{"formula": "YSc2N3", "sg": "Pmmm", "case": "Mg substituting for Y, 1 in 4", "xc": "PBE", "remark": "doubtful: it includes the strain energy of another functional's geometry", "energy of substitution [eV]": 2.80}
{"formula": "B8 magnesium telluride", "case": "substitutional Se on the Te site, site fraction 1/24", "xc": "PET-OMat-S (machine-learned potential)", "energy of substitution [eV]": -0.60}
{"formula": "BC₂Hf₂Zr", "sg": "No. 156", "case": "substitutional Ti on the Zr site, site fraction 1/4", "xc": "vdW-DF2", "remark": "doubtful: it includes the strain energy of another functional's geometry", "energy of substitution [eV]": 0.34}
{"formula": "Al₄As₃GaSb₂", "sg": "No. 8", "case": "substitutional Pb on the Al site (next to 3 As and 1 Sb), site fraction 1/12", "xc": "r2SCAN", "energy of substitution [eV]": 1.74}
{"formula": "Ge₄Si₅Sn", "sg": "No. 44", "case": "substitutional S on the Ge site (next to 4 Ge), site fraction 1/20", "xc": "r2SCAN", "energy of substitution [eV]": 1.57}
{"formula": "MgPb₂SeTe₂", "sg": "No. 156", "case": "substitutional Ag on the Pb site (next to 6 Te), site fraction 1/8", "xc": "PBE", "remark": "doubtful: it includes the strain energy of another functional's geometry", "energy of substitution [eV]": 1.49}
{"formula": "ZrSe₂ (zirconium(IV) selenide)", "case": "substitutional Bi on the Zr site in a sheet, site fraction 1/12", "xc": "PBE+rVV10L", "remark": "doubtful: it includes the strain energy of another functional's geometry", "energy of substitution [eV]": 3.74}
{"formula": "Ga₂GeMgN₄", "sg": "No. 25", "case": "substitutional In on the Ge site, biaxially strained by +2% in the ordered crystal's own (001) plane, 1 out of 4", "xc": "PBE", "remark": "doubtful: it includes the strain energy of another functional's geometry", "energy of substitution [eV]": 1.77}
{"formula": "In3GaTe2Se2", "sg": "P3m1", "case": "Cl substituting for Se (next to 3 Ga), 1 in 8", "xc": "PBE+D3(BJ)", "remark": "doubtful", "energy of substitution [eV]": 0.15}
{"formula": "nickel iron antimonide (NiFeSb)", "sg": "No. 160", "case": "substitutional Au on the Ni site, site fraction 1/8", "xc": "PET-OMat-S (machine-learned potential)", "remark": "doubtful", "energy of substitution [eV]": 1.03}
{"formula": "MoS₂Se₂Ta", "sg": "No. 156", "case": "substitutional P on the S site (next to 3 Ta), site fraction 1/8", "xc": "PBE+D3(BJ)", "energy of substitution [eV]": 1.99}
{"formula": "magnesium cadmium zinc oxide (MgCd₂ZnO₄)", "sg": "No. 156", "case": "substitutional Ga on the Cd site (site 1 of 2), site fraction 1/8", "xc": "PBEsol", "energy of substitution [eV]": -2.19}
{"formula": "Li3OCl", "sg": "Pm-3m", "case": "N substituting for O, 1 in 8", "xc": "r2SCAN", "energy of substitution [eV]": 6.35}
{"formula": "gold indium antimonide (Au₂In₃Sb)", "sg": "No. 160", "case": "substitutional Cd on the Au site (next to 5 In and 3 Sb), site fraction 1/8", "xc": "MACE-MPA-0 (machine-learned potential)", "energy of substitution [eV]": 0.67}
{"formula": "D03 Fe₃Ni", "case": "substitutional Mn on the Ni site, site fraction 1/8", "xc": "MACE-MPA-0 (machine-learned potential)", "energy of substitution [eV]": 0.03}
{"formula": "C₃Ge₂Pb", "sg": "No. 156", "case": "substitutional Sn on the Ge site (site 2 of 2), site fraction 1/8", "xc": "PBEsol", "energy of substitution [eV]": 0.42}